DFT results

HfO2 (space group Pca21), substitutional F on the O site, O site, CN = 3 (Hf), d_avg = 2.10 Å, M = 0 μB (q = +1), 1 μB (q = 0) by DD-r²SCAN (remark: one charge is never the lowest (negative U)) -> mass-weighted structural difference ΔQ = (Σ mi ΔR_i²)^½ between charge states +1 and 0 2.98 amu^½ Å, largest atomic displacement between the +1 and 0 charge states 0.23 Å